DFT results

compound & system & method & remark & transition-state level, with the zero of energy at the separated reactants [eV] & transition-state energy relative to the adsorbed state [eV] \\
\hline
a-SiO$_{2}$ slab with 4.1 surface OH per nm² & reaction O-[C3H9Si]* + HfCp2Cl2 → O-Hf(C5H5)2Cl* + [C3H9Si]Cl (HfCp2Cl2 = dichlorobis(cyclopentadienyl)hafnium) at a full inhibitor layer of (dimethylamino)trimethylsilane (bound by SiMe3(NMe2) + H* → SiC3H9* + C2H7N; 2.8 per nm²), cell footprint 1.45 nm² & rev-vdW-DF2//r2SCAN+rVV10 & not checked against measurements; a higher saddle may lie on the way; one patch of a glass that a learned potential made; the slab has a lower form & 2.29 & 2.85 \\